First-principles data

* monoclinic FeAsO₄, (001) face, slab thickness = 11.0 Å: r²SCAN+rVV10 (remark: not the ground state) ionization potential 6.7 eV
* Zr₄TiZn in Cmmm, (010) face, slab thickness = 12.9 Å: HSE06 density of states within about 0.2 eV of the Fermi level 1.138 states/eV per atom
* Ga₅AlAs₂Sb₄ in Cm, neutral Sb antisite on the As site (next to 2 Al and 2 Ga), supercell size: 36 atoms, reference: pure elements: HSE06 (remark: doubtful: it includes the strain energy of another functional's geometry) formation energy 0.4 eV
* Mg2CuNiGe2, (010) film, about 12 Å thick ({001} on the underlying tetragonal axes), with Zn for the outermost Mg: r2SCAN work function 4.4 eV
* AlB₄N₄P in Cm: HSE06 calculated band gap 1.6 eV
* CaIn₂Ir₄Ge₄, (001) thin film, slab thickness of about 13 Å, indexed in the ordered cell, Ge atoms nearest the surface replaced with Pb: PBEsol density of states within about 0.2 eV of the Fermi level 0.416 states/eV per atom
* Na₂LiTlCl₆ in R3, neutral Na vacancy (site 1 of 2), calculated in a cell of 40 atoms: r2SCAN calculated widest gap near the Fermi level 2.910 eV
* Pt₂CoNiGa₂ in P-1: PBEsol magnetic moment 0.2 μB/atom
* Y₃PdAl₃Si₂ in P-62m: r2SCAN formation energy -0.9 eV/atom
* Ag4Cu in Cmcm, (100) surface, 7.9 Å film: PBEsol (remark: doubtful) density of states within about 0.2 eV of the Fermi level 0.261 states/eV per atom
* Ta₆W in C2/m: r2SCAN density of states within about 0.4 eV of the Fermi level 1.099 states/eV per atom
* Ge₂VF₈ in C2/m, neutral Li in an interstitial position, calculated in a cell of 33 atoms: HSE06+D3(BJ) calculated gap between filled and empty levels 2.115 eV, net spin moment of the cell 4 μB, largest spin moment on one atom 1.580 μB
* PbSn₂Se₂Te in P3m1, (11-20) face, slab thickness = 8.6 Å: PBEsol calculated band gap 0.7 eV
* Rb₃AuSn₄ in Pmmn, (100) face, slab thickness = 10.6 Å: HSE06 calculated band gap 0.4 eV
* Zr₆MnIn₂ in P-62m, neutral In vacancy, calculated in a cell of 27 atoms: PBEsol density of states within about 0.4 eV of the Fermi level 1.153 states/eV per atom
* ordered Ga₀.₈₇₅Al₀.₁₂₅As in Fmm2, Fe at the Ga position (site 1 of 3), on 1 of 21 sublattice sites: HSE06 calculated widest gap near the Fermi level 1.110 eV, calculated gap between filled and empty levels 1.110 eV, net spin moment of the cell 5 μB, largest spin moment on one atom 3.785 μB